When tetragonal AlFe2Zn(100) (I-4m2) (7.2 Å thin film) is calculated with DFT (LDA), the density of states within about 0.2 eV of the Fermi level is 0.875 states/eV per atom, the spin polarisation near the Fermi level is -46.79 % and the largest spin moment on one atom is 2.425 μB.